CrB-type SrGe (Cmcm), r2SCAN structure, axes c < a < b by r2SCAN+SOC + Boltzmann transport with a constant mean free path (remark: not checked against measurements) -> orbital MR (B ⊥ I, Bλ = 100 T nm, three-axis average) 1.4 %, orbital MR (B ⊥ I, Bλ = 1000 T nm, three-axis average) 52 %, three-axis-averaged longitudinal orbital magnetoresistance at Bλ = 100 T·nm 0.29 %, three-axis-averaged longitudinal orbital magnetoresistance at Bλ = 1000 T·nm 5.8 %
YCuAl (P-62m), r2SCAN structure by LAK + Boltzmann transport with a constant mean free path (remark: not checked against measurements) -> orbital MR (B ⊥ I, Bλ = 100 T nm, three-axis average) 2.5 %, orbital MR (B ⊥ I, Bλ = 1000 T nm, three-axis average) 50 %, three-axis-averaged longitudinal orbital magnetoresistance at Bλ = 100 T·nm 1.1 %, three-axis-averaged longitudinal orbital magnetoresistance at Bλ = 1000 T·nm 19 %
BaRu₄Sb₁₂ (No. 204), r²SCAN geometry by LAK + Boltzmann transport with a constant mean free path (remark: not checked against measurements) -> orbital MR (B ⊥ I, Bλ = 100 T nm, three-axis average) 3.1 %, orbital MR (B ⊥ I, Bλ = 1000 T nm, three-axis average) 68 %, three-axis-averaged longitudinal orbital magnetoresistance at Bλ = 100 T·nm 1.2 %, three-axis-averaged longitudinal orbital magnetoresistance at Bλ = 1000 T·nm 15 %
D019 MoIr₃, r²SCAN geometry by LAK + Boltzmann transport with a constant mean free path (remark: not checked against measurements) -> orbital MR (B ⊥ I, Bλ = 100 T nm, three-axis average) 0.84 %, orbital MR (B ⊥ I, Bλ = 1000 T nm, three-axis average) 29 %, three-axis-averaged longitudinal orbital magnetoresistance at Bλ = 100 T·nm 0.20 %, three-axis-averaged longitudinal orbital magnetoresistance at Bλ = 1000 T·nm 4.6 %
BaMg2Ge2 (I4/mmm), r2SCAN structure by HSE06 + Boltzmann transport with a constant mean free path (remark: not checked against measurements) -> orbital MR (B ⊥ I, Bλ = 100 T nm, three-axis average) 3.5 %, orbital MR (B ⊥ I, Bλ = 1000 T nm, three-axis average) 130 %, three-axis-averaged longitudinal orbital magnetoresistance at Bλ = 100 T·nm 0.88 %, three-axis-averaged longitudinal orbital magnetoresistance at Bλ = 1000 T·nm 6.9 %
211 MAX phase Ta₂AlC, r²SCAN geometry by r2SCAN+SOC + Boltzmann transport with a constant mean free path (remark: not checked against measurements) -> orbital MR (B ⊥ I, Bλ = 100 T nm, three-axis average) 1.1 %, orbital MR (B ⊥ I, Bλ = 1000 T nm, three-axis average) 50 %, three-axis-averaged longitudinal orbital magnetoresistance at Bλ = 100 T·nm 0.49 %, three-axis-averaged longitudinal orbital magnetoresistance at Bλ = 1000 T·nm 12 %
NiCuSb₂ (No. 164), r²SCAN geometry by PBEsol + Boltzmann transport with a constant mean free path (remark: not checked against measurements) -> orbital MR (B ⊥ I, Bλ = 100 T nm, three-axis average) 1.1 %, orbital MR (B ⊥ I, Bλ = 1000 T nm, three-axis average) 34 %, three-axis-averaged longitudinal orbital magnetoresistance at Bλ = 100 T·nm 0.69 %, three-axis-averaged longitudinal orbital magnetoresistance at Bλ = 1000 T·nm 19 %
Zr5CuSb3 (P63/mcm), r2SCAN structure by LAK + Boltzmann transport with a constant mean free path (remark: not checked against measurements) -> orbital MR (B ⊥ I, Bλ = 100 T nm, three-axis average) 3.1 %, orbital MR (B ⊥ I, Bλ = 1000 T nm, three-axis average) 62 %, three-axis-averaged longitudinal orbital magnetoresistance at Bλ = 100 T·nm 1.5 %, three-axis-averaged longitudinal orbital magnetoresistance at Bλ = 1000 T·nm 23 %
BaPd₂Bi₂ (No. 11), at the r2SCAN equilibrium geometry, lattice constants ordered b < a < c by LAK + Boltzmann transport with a constant mean free path (remark: not checked against measurements; without dispersion, so weakly bound layers or chains may lie too far apart) -> orbital MR (B ⊥ I, Bλ = 100 T nm, three-axis average) 3.4 %, orbital MR (B ⊥ I, Bλ = 1000 T nm, three-axis average) 65 %, three-axis-averaged longitudinal orbital magnetoresistance at Bλ = 100 T·nm 1.7 %, three-axis-averaged longitudinal orbital magnetoresistance at Bλ = 1000 T·nm 23 %
Sc₃MgRu₂ (No. 123), r²SCAN geometry by LAK + Boltzmann transport with a constant mean free path (remark: not checked against measurements) -> orbital MR (B ⊥ I, Bλ = 100 T nm, three-axis average) 1.3 %, orbital MR (B ⊥ I, Bλ = 1000 T nm, three-axis average) 28 %, three-axis-averaged longitudinal orbital magnetoresistance at Bλ = 100 T·nm 0.19 %, three-axis-averaged longitudinal orbital magnetoresistance at Bλ = 1000 T·nm 4.8 %
AgTe₃ (No. 229), r²SCAN geometry by LAK + Boltzmann transport with a constant mean free path (remark: not checked against measurements; without dispersion, so weakly bound layers or chains may lie too far apart; the lattice has imaginary phonons at 295 K in one or more functionals) -> orbital MR (B ⊥ I, Bλ = 100 T nm, three-axis average) 4.0 %, orbital MR (B ⊥ I, Bλ = 1000 T nm, three-axis average) 64 %, three-axis-averaged longitudinal orbital magnetoresistance at Bλ = 100 T·nm 1.4 %, three-axis-averaged longitudinal orbital magnetoresistance at Bλ = 1000 T·nm 14 %
YMoC₂ (No. 62), at the r2SCAN equilibrium geometry, lattice constants ordered b < a < c by PBEsol + Boltzmann transport with a constant mean free path (remark: not checked against measurements) -> orbital MR (B ⊥ I, Bλ = 100 T nm, three-axis average) 2.3 %, orbital MR (B ⊥ I, Bλ = 1000 T nm, three-axis average) 66 %, three-axis-averaged longitudinal orbital magnetoresistance at Bλ = 100 T·nm 0.94 %, three-axis-averaged longitudinal orbital magnetoresistance at Bλ = 1000 T·nm 21 %